Crystal, System, Theory, Remark, Distance between W and its nearest neighbor Se in the +1 charge state [angstrom], Displacement of W from the lattice site in charge state +1 [angstrom], Distance between W and its nearest neighbor Se in the 0 charge state [angstrom], Displacement of W from the lattice site in charge state 0 [angstrom]
zincblende zinc monoselenide, tungsten atom occupying a zinc lattice site, r²SCAN, this charge state isn't settled, 2.48, 0.10, 2.46, 0.02